Calculated properties

Crystal	Symmetry	Case	Theory	Remark	Result
atomic H adsorbed on Al-terminated θ-CuAl2(001) precovered with 1.1 iPr-amd per nm²	-	1.83 nm² cell, iPr-amd: N,N'-diisopropylacetamidinate	rev-vdW-DF2	-	shortest H–Al bond length between adsorbate and surface 1.62 angstrom
RuCl2(CO)3(ads) → RuCl(CO)3(ads) + Cl(ads) on Ru(0001) at a Si precoverage of 11.8 nm⁻²	-	A = 1.02 nm²	RPBE//rev-vdW-DF2	the surface itself rearranges; an adsorbed state may be short-lived; it may split as it lands; the layer has a lower arrangement that the search missed; an earlier saddle may be higher	reaction barrier measured from the adsorbed reactant 0.02 eV
luzonite-type Ga0.75Al0.25As	-	Fe_i, chemically ordered alloy	r²SCAN with HSE06 band edges	a lower state may be missing; less sure for a partly filled d or f shell	E(1+/0) - E_VBM 1.09 eV; E_CBM - E(1+/0) 0.58 eV
cyclic adsorbate cyclo[CH2CH2CH2CH2CH2CH2] on a Pt(111) slab	-	-	r²SCAN+rVV10//rev-vdW-DF2	the same calculation in rev-vdW-DF2 missed its lab check on binding energies	adsorption free energy in the harmonic approximation at 200 °C and 10 Pa 0.14 eV; adsorption free energy in the harmonic approximation at 300 °C and 10 Pa 0.37 eV; adsorption free energy in the harmonic approximation at 400 °C and 10 Pa 0.60 eV
hydroxylated bixbyite In2O3(111) substrate with 3.4 × 10¹⁴ bridging OH groups/cm²	-	surface In atom (bonded to 5 O; 1.5 Å below the adsorbate-free surface's top heavy atom) beside the adsorbed product of the step O-GaMe2* + H2O → O-GaMe(OH)* + CH4 (earlier: GaMe3 binds at O-H and loses Me as CH4), adsorption density 0.56 nm⁻²	PBEsol ΔSCF on r²SCAN+rVV10 geometries	its lab check passed, but had no case like this; its calibration, in a metal, may not carry over; the product may have lower forms	In 3d5/2 binding energy (referenced to the vacuum level of the adsorbate-free surface, calibrated to one measured line) 448.68 eV
S diffusion along the coincidence interface of Cu(111) with C-terminated 3C-SiC(-1-1-1)	-	periodic interface cell with 13:9 surface cells, 13.9° between the lattices, SiC strain -1.4% × -1.4%	PBEsol	the same calculation in r2SCAN missed its lab check; an idealized interface; may depend on the cell's width	[-101] diffusion activation energy, migration plus any defect formation 2.22 eV; [1-21] diffusion activation energy, migration plus any defect formation 2.22 eV; activation energy in the easiest direction minus the bulk value 0.61 eV; Q_gb,min − Q_bulk + E_seg -0.37 eV
polar orthorhombic HfO2	Pca21	nearest-neighbor F_O–Ti_Hf pair, charge +2, spin 1/2, on the O site with 3 Hf at a mean 2.10 Å, about C1 symmetry, nucleus: Hf with 7 O at 2.11 to 2.22 Å, 2.16 Å from the atom with the most spin	HSE06	hardly checked against measurements for such a metal; the electron may be partly the host's own; the isotropic part lacks core polarization	smallest-magnitude principal value of the ¹⁷⁷Hf hyperfine tensor -14.6 MHz; principal component of A(¹⁷⁷Hf) with the second-largest magnitude -14.7 MHz; ¹⁷⁷Hf HFC principal value A_ii (greatest in magnitude) -16.3 MHz
the reaction MoH(Cp)* → MoH* + (Cp)* on Si-terminated Mo5Si3(110)	-	-	RPBE//rev-vdW-DF2	this method puts whole depositions too far uphill	surface reaction energy ΔE, each adsorbate in its own cell 2.55 eV
aqueous conversion of [Y(C6H5O2)(H2O)6]²⁺ (dodecahedral, singlet, ligand bound by 1 phenolic O and 1 phenolic OH, protonated at coordinated phenolic O) to [Y(C6H5O2)(H2O)7]²⁺ (square antiprismatic, singlet, ligand bound by 1 phenolic O, protonated at phenolic O)	-	balanced by liquid water; ligand, in any protonation state: catecholate	ωB97M-V/SMD//B3LYP-D4 with no outer waters	not checked against measurements	change in standard Gibbs free energy at 25 °C 12.3 kJ/mol
nitrogen substituting for oxygen near the interface of amorphous Al2O3 on amorphous InGaZn4O7	-	distance to interface 1 = 6.4 Å, in a-InGaZn4O7, nearest neighbors 1 × Ga, 1 × In, 2 × Zn	HISS	one site in one model; a metastable level in HSE06; includes a wider rearrangement of the stack; not converged with the cell's size; the same calculation in HSE06 missed its lab check	(+4/+3) charge transition level above the a-InGaZn4O7 VBM 1.66 eV; (+3/+2) charge transition level above the a-InGaZn4O7 VBM 1.66 eV
reactant complex of the gas-phase protolysis SiH(N(CH3)2)3 + HCOOH → Si(N(CH3)2)3(OCHO) + H2	-	total electron spin 0	ωB97X-D3(BJ)	-	length of the Si–H bond that is cleaved in the reaction 1.49 angstrom; Mayer bond order of the Si–H bond broken in the reaction 0.98; length of the H–O bond that is cleaved in the reaction 1.01 angstrom; Mayer bond order of the H–O bond broken in the reaction 0.86; d(Si–O) for the bond formed by the reaction 3.57 angstrom; Si–O Mayer BO (bond made in the reaction) 0.00
clean hexagonal La2O3(0001)	-	O atom (in C5H7O2; bonded to C, and to 2 La of the surface) of reacted acetylacetone (enol) (split into C5H7O2 (on La) and H (on O)), adsorption density 0.83 nm⁻²	PBEsol ΔSCF on r²SCAN+rVV10 geometries	its lab check passed, but had no case like this; the substrate's O line converged slowly; other products may be lower; a little less sure, as it converged slowly	O 1s relative binding energy (substrate line set to zero) 2.76 eV